DFT-PBE run on GaAlN2 (P3m1, #156), neutral native Ga interstitial, 36 atoms per supercell finished: largest shift of a host atom = 1.119 Å